First-principles data

TaSiC2 [P-4m2], P substitutional on C, 1 out of 16 by DFT-PBE => ΔE_sub -0.26 eV
Li2RhGa [F-43m], Pd substituting for Rh, 1 in 8 by DFT-PBEsol (remark: doubtful) => ΔE_sub -0.30 eV
NbC [F-43m], Al substituting for Nb, 1 in 16 by DFT (LDA) (remark: doubtful: it includes the strain energy of another functional's geometry) => ΔE_sub 0.81 eV
ZrSnSSe3 [P3m1], Cl substituting for S, 1 in 4 by rev-vdW-DF2 (remark: doubtful: it includes the strain energy of another functional's geometry) => ΔE_sub -0.24 eV
ordered WSSe0.5Te0.5 [P3m1], Mo substitutional on W (next to 3 S and 3 Te), 1 out of 8 by DFT (LDA) (remark: doubtful: it includes the strain energy of another functional's geometry) => ΔE_sub -0.44 eV
InZnScO4 [R3m], Sn substitutional on In, 1 out of 4 by DFT (LDA) (remark: doubtful: it includes the strain energy of another functional's geometry) => ΔE_sub 1.08 eV
CaMg2S3O12 [P63/m], Li substituting for Mg, 1 in 4 by TPSS (remark: doubtful: it includes the strain energy of another functional's geometry) => ΔE_sub 3.91 eV
chalcopyrite CdSiAs2, Zn substitutional on Cd, 1 out of 8 by DFT (LDA) (remark: doubtful: it includes the strain energy of another functional's geometry) => ΔE_sub -0.17 eV
ordered Sn0.75Ge0.25O2 [Immm], Sb substitutional on Sn (site 2 of 2), 1 out of 6 by DFT-PBE => ΔE_sub 1.13 eV
ZnBeO2 [P3m1], Cd substitutional on Zn, 1 out of 9 by PBEsol+D3 (remark: doubtful: it includes the strain energy of another functional's geometry) => ΔE_sub 1.91 eV
ordered Sn0.25Si0.25Ge0.5 [P3m1], In substitutional on Sn (site 3 of 3), 1 out of 9 by PET-MAD-S 1.6 (machine-learned potential) => ΔE_sub 0.02 eV
InCuO2 [C2/m], Zn substitutional on Cu, +0.75% biaxial strain in the (11-20) plane, 1/9 doping by DFT-PBE (remark: doubtful: it includes the strain energy of another functional's geometry) => ΔE_sub -0.45 eV
AlGaMg3O6 [R3m], N substitutional on O (site 4 of 6), 1 out of 24 by DFT-PBE => ΔE_sub 4.35 eV
CaC2-type BaO2, Ca substitutional on Ba, 1 out of 8 by SevenNet-l3i5 (machine-learned potential) => ΔE_sub 0.16 eV
beta-Si3N4 [P63/m], C substitutional on N (site 2 of 2), 1 out of 16 by PBE+D3 (remark: doubtful: it includes the strain energy of another functional's geometry) => ΔE_sub 3.52 eV
In6As5Sb [P3m1], S substitutional on As (site 1 of 5), 1 out of 15 by DFT-r2SCAN => ΔE_sub -0.05 eV